Calculated properties

HSE06 run on LaRh6Sn4 in P-6m2 finished: bulk elastic modulus = 163 GPa
r²SCAN run on Fe4PtNi in Pmmm (remark: doubtful: it relaxed to a cell whose proportions differ from the given one's by over 8%; without LO-TO splitting) finished: highest Γ-point phonon frequency = 296 cm^-1